r²SCAN+SOC run on CMn2 (Pnnm) finished: computed bandgap energy = 0.0 eV
HSE run on Cd3MgTe4 (Pc) finished: energy relative to the I-42m ordering = -0.061 meV atom⁻¹